KAcTe2 [#194] was studied in PBEsol+SOC (remark: doubtful: it includes the strain energy of another functional's geometry), where its formation energy equals -1.41 eV per atom.

Y3Zn2CdIn6 [#12] (+2% uniaxial strain along [010]) was studied in r2SCAN+D3(BJ)-ATM, where its V/N equals 22.8 Å^3/atom.

Within PBEsol, ZnSiN2 [#166] (+0.8% uniaxial strain along [0001]) is found to have a unit-cell parameter a of 2.818 Å, a unit-cell edge length c of 15.02 Å, a ρ of 5.860 g/cm^3, a mean nearest-neighbour distance of 1.989 Å, a min. Si–1NN distance of 1.917 Å and a distance from silicon to the furthest atom in its first coordination sphere of 1.917 Å.

Within PBEsol, BaZn2GeSn [#107] is found to have a calculated bandgap of 0.00 eV.

SrMg2PtIn [#107] was studied in r2SCAN, where its formation energy equals -0.59 eV per atom.

Within r2SCAN+D3(BJ), VHgBr4 [#12] (remark: not the ground state; without LO-TO splitting) is found to have a highest-frequency Γ mode without LO–TO splitting of 232 cm⁻¹.

Within PBEsol+SOC, ordered Mg1.5Hg0.5PbS3 [#156] (on the lattice of Mg3Cd2HgS6) is found to have a calculated smallest valence-to-conduction band gap at the same k-point of 1.158 eV.

Within LDA, KRuF6 [R-3] is found to have a maximum site-projected spin moment of 2.059 μ_B.

NbMo2C2 [R-3m] was studied in HSE06 (remark: without LO-TO splitting), where its highest-frequency Γ mode without LO–TO splitting equals 674 cm⁻¹.

VRuPtAu [#47] was studied in SOGGA, where its V/N equals 14.3 Å^3/atom.

In2GaAsSb2 [#156] (-0.75% biaxial strain in the (0001) plane) was studied in r2SCAN, where its V/N equals 30.5 Å^3/atom.

Rb3SbTe3 [#160] was studied in PBEsol, where its ρ equals 4.376 g/cm^3, its mean nearest-neighbour distance equals 3.136 Å, its unit-cell parameter a equals 11.63 Å, its unit-cell edge length c equals 7.392 Å and its average distance from the Rb site to its 7 nearest neighbors equals 3.754 Å.

Within r2SCAN, Li2YGaTe4 [#82] is found to have a min. optical phonon freq. at Γ (imag. as negative) of 43.36 cm⁻¹, an ε∞ (isotropic average) of 5.665, a polarization-averaged long-wavelength refractive index of 2.380 and a ne − no of 0.069.

Within DD-PBE0, BaMg2P2 [P-3m1] is found to have a calculated bandgap of 1.75 eV.

FeC2N2S2 [#12] (+1.5% uniaxial strain along [100]) was studied in HISS (remark: not the ground state), where its net magnetic moment μ equals 0.57 Bohr magnetons per atom.

Zn2InSb2 [P-3m1] was studied in LDA, where its density of electronic states g(E) within roughly 0.2 eV on either side of the Fermi level equals 0.298 states/eV per atom.